1. (112)[1-10] symmetric tilt grain boundary in C11b WSi2, uniaxial strain normal to the GB at 0 K (transverse lattice clamped), 42-site supercell, 4.5 Å minimum lateral extent, 14 Å between boundaries, 450 eV cutoff, strain measured from the clean bicrystal: r²SCAN distance between the Si-W neighbours that the load stretches most (at 0% strain) 2.76 Å, largest interstitial hole radius at 0% strain, measured to the nearest atom centre 2.3 Å
2. gaseous AsPhCl2, name: dichloro(phenyl)arsine: binary-encounter-Bethe (BEB) theory on G0W0 levels//ωB97X-D3(BJ) (remark: this method missed its lab check) maximum total electron-impact ionization cross section 24.4 Å²
3. monoclinic ZrO$_2$, Ni dopant on a Zr site (Ni$_{Zr}$), N↑ − N↓ equivalent to 2 μB at q = 0 and 1 μB at q = -1: r²SCAN (remark: the same atoms are lower as another defect; the spin is unsure; the host also self-traps holes; from an extrapolated curve; such barriers missed their lab check, and real ones can be far lower) classical hole capture barrier at charge -1 from the configuration coordinate diagram 0.08 eV, Marcus barrier for hole capture in charge state -1 0.10 eV
4. aqueous Ge(OH)$_3$-OGe(OH)$_3$ + H$_3$PO$_4$ reaction (Ge–O cleavage, GeO$_2$ cluster model), no additional explicit waters, 1 M etchant, associative pathway: ωB97M-V/SMD//B3LYP-D4 (remark: this method missed its lab check) Gibbs energy change ΔG for forming the prereaction complex from the separated reactants at 25 °C -8.6 kJ/mol, Gibbs energy of activation for TS1 measured from the separated reactants (Ge-O formation and H transfer, 25 °C) 25.7 kJ/mol, Gibbs free energy change for forming the intermediate adduct from the separated reactants at 25 °C 20.9 kJ/mol, G$_{rel}$(TS2) at 25 °C (Ge–O bond rupture, isolated reactants = 0) 21.5 kJ/mol, Gibbs free energy of the product complex relative to the separated reactants at 25 °C 3.1 kJ/mol
5. gas-phase ethyl-for-hydrogen exchange CpRu(CO)2(C2H5) + SiH(CH$_3$)$_3$ → CpRu(CO)2H + Si(CH$_2$CH$_3$)(CH$_3$)$_3$: ωB97M-V//ωB97X-D3(BJ) (remark: not checked against measurements; part of the path wasn't followed, so the barrier may be higher) H(TS) − H(separated reactants) at 298 K on the singlet (S = 0) surface 185.0 kJ/mol
6. aqueous peracetic acid with HF oxidizing the Ge-Ge bond of the germanium model cluster GeH$_2$(OH)-GeH$_3$, 3 additional explicit water molecules, 1 M preassociated etchant, stepwise oxidation: ωB97M-V/SMD//B3LYP-D4 (remark: this method missed its lab check; probably too high, as this functional overestimates saddles with a long O-O bond; ωB97M-V's barriers for Ge and SiGe are far above those from measured etch rates) free energy of activation ΔG$_{act}$ (25 °C, max. rise from reactants or any prior minimum) 110.2 kJ/mol, common logarithm of the transition-state theory (TST) rate per bond per second with 1 molar pre-associated etchant at 25 °C -6.5
7. a single In adatom on TiN(111), with a full layer of F in the places of the next N: transition-state theory on rev-vdW-DF2 with r2SCAN+rVV10's prefactor (remark: the same calculation in r2SCAN+rVV10 missed its lab check on barriers; an idealized termination; only a scale, as the barrier is under 3 kT) Γ$_{hop}$ per path in the easiest direction at 25 °C 1.4e+11 s⁻¹, Γ$_{hop}$ per path in the easiest direction at 100 °C 2.1e+11 s⁻¹, Γ$_{hop}$ per path in the easiest direction at 250 °C 3.5e+11 s⁻¹, Γ$_{hop}$ per path in the easiest direction at 400 °C 4.6e+11 s⁻¹
8. a Si dangling bond (backed by three Si) with added NH2 near the interface of SiO2 on Si0.75Ge0.25(001) strained to Si, 0.8 Å into the Si0.75Ge0.25 from interface 2: HSE06 (remark: one site in one model; shallow levels aren't counted; a lower structure may be missing; its depth differs with its charge) stable charge state across the Si$_{0.75}$Ge$_{0.25}$ band gap 0.00 e
9. beta-Si$_3$N$_4$ (P6$_3$/m, #176), Hf–vacancy defect pair (Hf$_{Si}$–Vac$_{N}$), charge -2, spin 1/2, on the N site with 3 Si at a mean 1.74 Å, about Cs symmetry, nucleus: Hf with 3 N at 2.06 to 2.07 Å, part of the defect and with the most spin: PBEsol on HSE06 geometries Voronoi spin population of the atom 0.421 electrons
10. bare Si(100), with buckled dimers (p(2×2)), band of the Hf-Cl stretch of Cl bonded to Hf (the higher in wavenumber of 2 such; one mode per cell) at the reacting site before the step HfCl3* → HfCl2* + Cl* (earlier: HfCl4 dissociates at its bond to Cl), 1.2 nm² cell: r2SCAN+rVV10 (remark: not checked against measurements) out-of-plane IR intensity per cell 19 km/mol
11. monoclinic HfO$_2$ (P2$_1$/c, #14), Mg–W defect pair (Mg$_{Hf}$–W$_{Hf}$), lowest-energy configuration for each charge state: HSE06 (remark: not checked against measurements) trace of the relaxation volume tensor for q = -1, E$_F$ at the VBM -4.3 Å³, relaxation volume ΔV$_{rel}$ of the -1 charge state, Fermi energy at the conduction band edge -4.3 Å³
12. O vacancy with added H near the interface of amorphous Al$_2$O$_3$ on monolayer MoS$_2$, at a depth of 1.5 Å in amorphous Al$_2$O$_3$ from interface 1: r2SCAN+rVV10 (remark: one site in one model; includes a wider rearrangement of the stack; a lower structure may be missing; not checked against measurements) binding energy (positive if bound) relative to interstitial H 6.5 Å into the amorphous Al2O3 (Fermi level at the CBM of monolayer MoS2) 0.37 eV
13. Ti$_{60}$N$_{15}$O$_{25}$ in amorphous form, melt-quench model: r2SCAN on PBEsol geometries (remark: a learned potential made the glass) DOS at E$_F$ 0.57 states/(eV atom)
14. Mo(110) with no preadsorbed species, band of the Ga-C stretch of CH3 bonded to Ga (one mode per cell) at the reacting site after the step GaMe3 → GaMe2* + Me*, supercell cross-section 1.1 nm²: r2SCAN+rVV10 (remark: not checked against measurements; the product may have lower forms) out-of-plane IR intensity per cell 5.8 km/mol
15. 3C-SiC, vanadium dopant on a Si site, 3C polytype, charge -1, spin 1, about Td symmetry, nucleus: Si with 4 C at 1.88 to 1.89 Å, 4.35 Å from the atom with the most spin, mean of 6 alike: PBEsol on HSE06 geometries (remark: not a gapped ground state in this method) Voronoi spin population of the atom 0.005 electrons
16. gaseous InCl3(PH3), name: trichloro(phosphine)indium: binary-encounter-Bethe (BEB) theory on G0W0 levels//ωB97X-D3(BJ) (remark: not checked against measurements) peak position of the electron-impact ionization cross section 68 eV